DFT results

C42H24N4 (space group No. 2)
functional: r2SCAN+rVV10 shifted to the HSE06 gap
energy at which direct absorption first reaches 10 per micrometre: 0.89 eV
ideal solar cell efficiency for a 0.5 μm thick absorber with direct absorption only: 23.6 %

K2HfSnTe4 (space group No. 10)
functional: r2SCAN shifted to the HSE06 gap + SOC
energy at which direct absorption first reaches 10 per micrometre: 1.45 eV
direct absorption coefficient at 589 nm: 36 per μm
ideal solar cell efficiency for a 0.5 μm thick absorber with direct absorption only: 4.6 %

cubic C4A3$
functional: r2SCAN shifted to the HSE06 gap
energy at which direct absorption first reaches 10 per micrometre: 7.77 eV
direct absorption coefficient at 589 nm: 0.00 per μm
ideal solar cell efficiency for a 0.5 μm thick absorber with direct absorption only: 0.0 %

Sr2AlNbO6 (space group Fm-3m)
functional: r2SCAN shifted to the HSE06 gap
energy at which direct absorption first reaches 10 per micrometre: 5.21 eV
direct absorption coefficient at 589 nm: 0.00 per μm
ideal solar cell efficiency for a 0.5 μm thick absorber with direct absorption only: 0.0 %

K6SrI8 (space group No. 225)
functional: r2SCAN+rVV10 shifted to the HSE06 gap
energy at which direct absorption first reaches 10 per micrometre: 5.80 eV
direct absorption coefficient at 589 nm: 0.00 per μm
ideal solar cell efficiency for a 0.5 μm thick absorber with direct absorption only: 0.0 %

Mn4P6ON12 (space group No. 217)
functional: r2SCAN shifted to the HSE06 gap
energy at which direct absorption first reaches 10 per micrometre: 4.98 eV
direct absorption coefficient at 589 nm: 0.00 per μm
ideal solar cell efficiency for a 0.5 μm thick absorber with direct absorption only: 0.0 %

double perovskite barium ytterbium niobate
functional: r2SCAN shifted to the HSE06 gap
energy at which direct absorption first reaches 10 per micrometre: 4.60 eV
direct absorption coefficient at 589 nm: 0.00 per μm
ideal solar cell efficiency for a 0.5 μm thick absorber with direct absorption only: 0.0 %

K2ZnNiF6 (space group No. 225)
functional: r2SCAN+U shifted to the HSE06 gap
energy at which direct absorption first reaches 10 per micrometre: 7.16 eV
direct absorption coefficient at 589 nm: 0.00 per μm
ideal solar cell efficiency for a 0.5 μm thick absorber with direct absorption only: 0.0 %

Fr2YAgCl6 (space group No. 225)
functional: r2SCAN+rVV10 shifted to the HSE06 gap
energy at which direct absorption first reaches 10 per micrometre: 5.85 eV
direct absorption coefficient at 589 nm: 0.00 per μm
ideal solar cell efficiency for a 0.5 μm thick absorber with direct absorption only: 0.0 %

Li6NiF8 (space group No. 225)
functional: r2SCAN+U shifted to the HSE06 gap
energy at which direct absorption first reaches 10 per micrometre: 8.63 eV
direct absorption coefficient at 589 nm: 0.00 per μm
ideal solar cell efficiency for a 0.5 μm thick absorber with direct absorption only: 0.0 %

Cs2SeI2Br4 (space group I4/mmm)
functional: r2SCAN+rVV10 shifted to the HSE06 gap
energy at which direct absorption first reaches 10 per micrometre: 0.95 eV
ideal solar cell efficiency for a 0.5 μm thick absorber with direct absorption only: 30.7 %

Cs2RbGdF6 (space group Fm-3m)
functional: r2SCAN shifted to the HSE06 gap
energy at which direct absorption first reaches 10 per micrometre: 9.30 eV
direct absorption coefficient at 589 nm: 0.00 per μm
ideal solar cell efficiency for a 0.5 μm thick absorber with direct absorption only: 0.0 %

cubic calcium metatantalate
functional: r2SCAN shifted to the HSE06 gap
energy at which direct absorption first reaches 10 per micrometre: 4.70 eV
direct absorption coefficient at 589 nm: 0.00 per μm
ideal solar cell efficiency for a 0.5 μm thick absorber with direct absorption only: 0.0 %

Ra2InTaO6 (space group No. 225)
functional: r2SCAN shifted to the HSE06 gap
energy at which direct absorption first reaches 10 per micrometre: 6.12 eV
direct absorption coefficient at 589 nm: 0.00 per μm
ideal solar cell efficiency for a 0.5 μm thick absorber with direct absorption only: 0.0 %

Ba2HoSbO6 (space group No. 225)
functional: r2SCAN shifted to the HSE06 gap
energy at which direct absorption first reaches 10 per micrometre: 6.75 eV
direct absorption coefficient at 589 nm: 0.00 per μm
ideal solar cell efficiency for a 0.5 μm thick absorber with direct absorption only: 0.0 %

Fr2CeCuCl6 (space group No. 225)
functional: r2SCAN+U shifted to the HSE06 gap
energy at which direct absorption first reaches 10 per micrometre: 4.08 eV
direct absorption coefficient at 589 nm: 0.00 per μm
ideal solar cell efficiency for a 0.5 μm thick absorber with direct absorption only: 0.0 %